compound; space group; system; functional; remark; result
Ag₄BaSb₂(100) slab; P4₂/mnm, tetragonal; 12.7 Å film; WC; -; density of states within about 0.2 eV of the Fermi level 0.284 states/eV per atom
chrome carbide (Cr₃C₂); R3̄c, rhombohedral; (0001) face, 4.5 Å film; PBEsol+SOC; -; "density of states within about 0.2 eV of the Fermi level 0.850 states/eV per atom; largest spin moment on one atom 0.559 μB; largest orbital moment on one atom, in size 0.002 μB"
AgCa₃In₂(110) slab; P4/mmm, tetragonal; 7.8 Å film; r2SCAN+SOC; doubtful; density of states within about 0.2 eV of the Fermi level 0.564 states/eV per atom
Co₆V₇; -; (101̄1)-oriented slab, about 8 Å thick, with Fe for the outermost Co; GGA-PBEsol; doubtful: the cells may differ in a second way, such as a distortion that only some of them made, so their differences needn't come from the stated change; "density of states within about 0.2 eV of the Fermi level 1.403 states/eV per atom; spin polarisation near the Fermi level -4.09 %; largest spin moment on one atom 1.873 μB"
AgGd₂Zn(110) slab; P4/mmm, tetragonal; 10.1 Å film; HISS; -; "density of states within about 0.2 eV of the Fermi level 0.666 states/eV per atom; spin polarisation near the Fermi level 24.48 %; largest spin moment on one atom 7.377 μB"
Co₂Ni₂Pt(101̄1) slab; R3̄m, rhombohedral; 6.7 Å film; r2SCAN+rVV10; -; "density of states within about 0.2 eV of the Fermi level 0.971 states/eV per atom; spin polarisation near the Fermi level -66.49 %; largest spin moment on one atom 2.161 μB"
Al₅Ni₂RuTi₂; P4/mmm, tetragonal; -; GGA-PBEsol; -; density of states within about 0.2 eV of the Fermi level 0.609 states/eV per atom
RuPtO4; P21/c; (010) surface, 6.7 Å film; HSE; -; density of states within about 0.2 eV of the Fermi level 0.309 states/eV per atom
CdLu; -; (110)-oriented slab, about 13 Å thick; GGA-PBEsol; -; density of states within about 0.2 eV of the Fermi level 0.902 states/eV per atom
CoNi₃Pt₂; P3m1, trigonal; -; HSE; -; "density of states within about 0.2 eV of the Fermi level 0.307 states/eV per atom; spin polarisation near the Fermi level -18.59 %; largest spin moment on one atom 2.080 μB"
FeCoPt4Ni4; P4mm; (110) surface, 5.6 Å film; GGA-PBEsol; -; "density of states within about 0.2 eV of the Fermi level 1.410 states/eV per atom; spin polarisation near the Fermi level -45.84 %; largest spin moment on one atom 3.016 μB"
Sc₃Si(001) slab; Pnma, orthorhombic; 8.4 Å film; GGA-PBEsol; -; density of states within about 0.2 eV of the Fermi level 1.437 states/eV per atom
Co₄FeNi₂; R3m, rhombohedral; -; GGA-PBEsol; -; "density of states within about 0.2 eV of the Fermi level 1.113 states/eV per atom; spin polarisation near the Fermi level -60.01 %; largest spin moment on one atom 2.287 μB"
PdNi3GeSi; P3m1; (11-20) surface, 7.9 Å film; r2SCAN+rVV10; -; density of states within about 0.2 eV of the Fermi level 0.592 states/eV per atom
Hg₂Yb; -; (112̄0)-oriented slab, about 10 Å thick, with Ag for the outermost Hg; r²SCAN; doubtful; density of states within about 0.2 eV of the Fermi level 0.443 states/eV per atom
YbAg2Si2; I4/mmm; -; HSE; -; density of states within about 0.2 eV of the Fermi level 0.246 states/eV per atom
NbFe2In; Fm-3m; -; DFT-LDA; -; "density of states within about 0.2 eV of the Fermi level 0.368 states/eV per atom; mean Fermi velocity 1.709 10⁵ m/s"
Co₂Fe₃(001) slab; I4/mmm, tetragonal; 14.1 Å film; HSE; -; "density of states within about 0.2 eV of the Fermi level 0.371 states/eV per atom; spin polarisation near the Fermi level -37.81 %; largest spin moment on one atom 3.444 μB"
AgPt₄(0001) slab; R3̄m, rhombohedral; 11.6 Å film; GGA-PBEsol; -; density of states within about 0.2 eV of the Fermi level 1.737 states/eV per atom
Mo₂Se₄Te₂Zr; Cm, monoclinic; ultrathin sheet, 2 layers; r2SCAN+D3(BJ); -; density of states within about 0.2 eV of the Fermi level 0.428 states/eV per atom
Hf₇Zr₃; Immm, orthorhombic; -; HSE; -; density of states within about 0.2 eV of the Fermi level 0.860 states/eV per atom
Ag4Al; I4/m; (110) surface, 9.0 Å film; TASK; doubtful; density of states within about 0.2 eV of the Fermi level 0.275 states/eV per atom
Fe₂Ge(100) slab; I4/mmm, tetragonal; 7.6 Å film; GGA-PBEsol; -; "density of states within about 0.2 eV of the Fermi level 0.939 states/eV per atom; spin polarisation near the Fermi level -45.06 %; largest spin moment on one atom 2.478 μB"
GaNTi₃(101) slab; P4/mbm, tetragonal; 13.5 Å film; optPBE-vdW; -; density of states within about 0.2 eV of the Fermi level 0.922 states/eV per atom
AlAs₃In₂(101̄0) slab; P3̄m1, trigonal; 6.8 Å film; r²SCAN; -; density of states within about 0.2 eV of the Fermi level 0.188 states/eV per atom
CaCs₄F₅; I4/m, tetragonal; -; r²SCAN; -; density of states within about 0.2 eV of the Fermi level 0.149 states/eV per atom
LaPdSi(112̄0) slab; P6₃/mmc, hexagonal; 8.4 Å film; r2SCAN+rVV10+SOC; -; density of states within about 0.2 eV of the Fermi level 0.944 states/eV per atom
As₂BaIrRu; I4̄m2, tetragonal; -; r²SCAN; -; density of states within about 0.2 eV of the Fermi level 0.412 states/eV per atom
ScSbSe; P4/nmm; (110) surface, 5.4 Å film; HISS; doubtful; density of states within about 0.2 eV of the Fermi level 0.397 states/eV per atom
FeIr4Zn; -; (110) film, about 8 Å thick, with Co for the outermost Fe; DFT-LDA; -; "density of states within about 0.2 eV of the Fermi level 1.238 states/eV per atom; spin polarisation near the Fermi level -1.76 %; largest spin moment on one atom 2.158 μB"
VPd5; Cmmm; -; r2SCAN+rVV10; -; "density of states within about 0.2 eV of the Fermi level 0.978 states/eV per atom; spin polarisation near the Fermi level 48.81 %; largest spin moment on one atom 1.625 μB"
CuNiP₂Sr(100) slab; I4̄m2, tetragonal; 6.0 Å film; r²SCAN; doubtful; density of states within about 0.2 eV of the Fermi level 0.488 states/eV per atom